Relaxed structures from a DFT study of Mn at the Σ5 (001) twist grain boundary in fcc Cu

They can include metastable forms and reference structures, such as a clean host or a free molecule. Learned potentials proposed many of the starting structures, and made any amorphous part.

A bicrystal and its third vector (Cu74Mn, net moment 4.5 μB), relaxed in r2SCAN:
75
Lattice="5.6536 0 0.0022 0 5.6536 -0.0003 -2.8112 -0.5276 27.516" pbc="T T T"
Cu 1.963 0.353 0.179
Cu 4.267 1.347 0.186
Cu 0.782 2.523 0.185
Cu 5.442 4.826 0.18
Cu 2.557 2.003 1.92
Cu 4.784 3.119 1.919
Cu 1.442 4.231 1.917
Cu 3.669 5.347 1.918
Cu 0.289 0.847 1.982
Cu 1.991 0.282 3.723
Cu 4.237 1.414 3.722
Cu 0.852 2.552 3.722
Cu 3.113 3.676 3.732
Cu -0.279 4.798 3.718
Cu 0.286 0.846 5.506
Cu 2.547 1.98 5.516
Cu 4.81 3.111 5.516
Cu 1.416 4.243 5.517
Cu 3.683 5.37 5.517
Cu 1.984 0.285 7.304
Cu 4.246 1.414 7.305
Cu 0.851 2.543 7.305
Cu 3.113 3.676 7.307
Cu -0.277 4.807 7.315
Cu 0.292 0.854 9.098
Cu 2.549 1.979 9.095
Cu -0.846 3.105 9.099
Cu 1.424 4.238 9.098
Cu 3.674 5.377 9.098
Cu 1.985 0.301 10.904
Cu 4.229 1.416 10.904
Cu 0.871 2.543 10.902
Cu 3.114 3.66 10.902
Cu -0.279 4.809 10.856
Cu 0.151 0.831 12.695
Cu -0.705 3.132 12.688
Cu 1.397 4.377 12.687
Cu 3.699 5.232 12.696
Mn 2.554 1.983 12.897
Cu -0.267 4.818 14.653
Cu 3.085 0.307 14.879
Cu 0.873 1.476 14.875
Cu -1.403 2.513 14.876
Cu 2.048 3.687 14.872
Cu 1.408 -0.271 16.619
Cu -0.823 0.841 16.621
Cu 0.298 3.151 16.618
Cu 3.718 4.261 16.621
Cu 2.562 1.997 16.66
Cu 3.126 0.294 18.415
Cu 0.859 1.434 18.417
Cu -1.386 2.561 18.418
Cu 1.999 3.698 18.418
Cu -0.262 4.822 18.428
Cu 1.432 -0.264 20.211
Cu -0.83 0.866 20.211
Cu 2.562 1.997 20.2
Cu 0.303 3.129 20.222
Cu -1.958 4.258 20.211
Cu 3.126 0.303 21.994
Cu 0.868 1.426 22.002
Cu -1.404 2.561 22.003
Cu 2.007 3.693 22.003
Cu -0.264 4.832 22.008
Cu 0.303 3.127 23.744
Cu 1.457 -0.254 23.808
Cu -0.854 0.859 23.805
Cu 2.571 1.974 23.809
Cu -1.971 4.284 23.807
Cu 0.795 1.451 25.546
Cu -1.373 2.633 25.541
Cu 1.976 3.626 25.545
Cu -0.199 4.803 25.54
Cu -2.523 0.308 25.764
Cu 0.309 3.143 27.478
